Calculated properties

formula, system, method, remark, result
"fluorine-doped Ga2O3 in the α (R-3c) phase (F on 2.08% of O sites, 1.3×10²¹ F atoms per cm³)", "neutral dopants in a periodic supercell, undoped r2SCAN lattice parameters, without SOC", LAK on r2SCAN geometries, not checked against measurements, "folding-corrected band slope dE/dk at the Fermi surface relative to the undoped band's 1; Bloch spectral weight of the unfolded band at the Fermi level EF 98 %; site-projected band weight on F (Fermi surface) 0.8 %; projected weight of the undoped band on the atom to be replaced, at the Fermi surface 1.0 %"
"Zn-substituted GaP (F-43m, 1.56% Zn occupancy on the Ga site, 3.9×10²⁰ cm⁻³)", "neutral dopants in a periodic supercell, undoped r2SCAN lattice parameters, without SOC", LAK on r2SCAN geometries, not checked against measurements, "folding-corrected band slope dE/dk at the Fermi surface relative to the undoped band's 0.96; Bloch spectral weight of the unfolded band at the Fermi level EF 92 %; site-projected band weight on Zn (Fermi surface) 2.2 %; projected weight of the undoped band on the atom to be replaced, at the Fermi surface 0.4 %"